First-principles data

* Hf3NbAl2 [P-3m1]: r2SCAN computed E_gap 0.00 eV
* brookite TiO2 [Pbca], +2.25% shear, axes [100] and [001]: HSE06 computed E_gap 3.91 eV [lab value: unstrained TiO2 (brookite, Pbca): band gap 3.2 eV (direct)]
* orthorhombic Ga2 S3 [Imm2]: evGW0@r2SCAN computed E_gap 3.23 eV [lab value: Ga2 S3 (α): band gap 3.42 eV (77 K, transmission and reflectivity)]
* tetragonal Cd3 Se4 Sn1 [I-42m], using the Cd3ZnSe4 cell parameters: r2SCAN0 computed E_gap 2.03 eV
* rhombohedral ordered Ga0.4Al0.6P [R3m], external pressure of 4 GPa: HSE06 computed E_gap 2.08 eV
* tetragonal Si1 Ta1 Zr1 [P4/nmm]: LDA computed E_gap 0.00 eV
* cubic Rh3 Ti1 [Pm-3m], -3% axial strain in the [111] direction: HSE06 computed E_gap 0.00 eV [lab value: unstrained Rh3 Ti1 (Pm-3m): band gap 0 eV (a metal, no gap)]
* tetragonal Bi1 In2 P1 [I-42d], using the In2AsBi cell parameters: HSE06 computed E_gap 0.00 eV